First-principles data

Compound; System; Theory; Remark; Result
loss of one O atom from adsorbed CO2 to the surface, forming CO* and O*, on Al-terminated Al3Ta(110); -; harmonic transition-state theory on optB88-vdW//rev-vdW-DF2; "the same calculation in rev-vdW-DF2 missed its lab check on barriers; the saddle has no imaginary mode on a rigid slab; a lower minimum than the products' lies just after the saddle"; log10 of the backward rate constant in s⁻¹ (300 °C, per site at unit coverages) 3.3
reaction Ir(EtCp)(cod)* → Ir(cyclo[CCH2CH2CHCHCH2CH2CH])(EtCp)* + H* on Si-terminated IrSi(011) (axes b < a < c); cod: 1,5-cyclooctadiene; harmonic transition-state theory on RPBE//rev-vdW-DF2; "the barrier may be too low, as DFT didn't follow the whole path; the barrier may be far too high, as the path may not begin at the reactant's lowest pose"; "log10 of the backward rate constant in s⁻¹ (300 °C, per site at unit coverages) 10.3; log10 of the reaction probability per collision from the gas (300 °C) -12.3"
ALD surface step N2H4* + Cl* → NH2NH* + HCl* on Rh(111) with 4.0 nm⁻² of preadsorbed Cl; surface cell area 1.01 nm²; harmonic transition-state theory on rev-vdW-DF2; "this method missed its lab check on clean surfaces' barriers; an adsorbed state may be short-lived"; log10 of the backward rate constant in s⁻¹ (300 °C, per site at unit coverages) 11.0
BBB* → B2* + B* on the Si-terminated tetragonal MoSi2(112) surface; -; harmonic transition-state theory on rev-vdW-DF2; "this method missed its lab check on barriers; the surface itself rearranges; an adsorbed atom has sunk below the surface; the saddle has no imaginary mode on a rigid slab; the barrier may be too low, as DFT didn't follow the whole path"; log10 of the backward rate constant in s⁻¹ (300 °C, per site at unit coverages) 5.5